DFT results

formula, space group, case, method, remark, ionization potential (IP) [eV]
(112̄0) Mg1 O4 Zn3 surface, "R3m, No. 160", 6.4 Å film, PBE+D3(BJ), -, 5.77
(1 0 1) defect stannite ZnGa₂S₄ surface, -, 18.6 Å film, r²SCAN, -, 6.58
Br1 In1 O1, "Pmmn, No. 59", "atomically thin sheet, 1 layer", HSE06@PBE, -, 7.98
(1 1 0) Cs2 F6 Si1 surface, "Fm3̄m, No. 225", 12.5 Å film, GGA-PBEsol, -, 7.79
(0 1 0) Ag1 K1 O2 surface, "P2₁/c, No. 14", 5.6 Å film, HSE06@PBE, "doubtful: the step to a band edge, which was taken from another method's bands, may not hold here", 5.50
S1 Se1 W1, -, "atomically thin sheet, under -1% of biaxial strain in its plane", GGA-PBE, doubtful, 5.01
(1 1 0) rutile MgF₂ surface, -, 16.4 Å film, GGA-PBEsol, -, 8.85
Pt1 S2, "P3̄m1, No. 164", "atomically thin sheet, 3 layers", optB88-vdW, -, 5.97
1T-PtSe2, P-3m1, "sheet, 2 layers", DFT-LDA, -, 5.06
(112̄0) O3-NaCoO₂ surface, -, 7.2 Å film, r²SCAN, -, 3.62
Na3PN2O6, Imm2, "(010) surface, 5.2 Å film", r²SCAN, -, 5.38
hydrophilite (CaCl₂), -, "(0 0 1)-oriented surface, 10.3 Å film", DFT-LDA, -, 6.95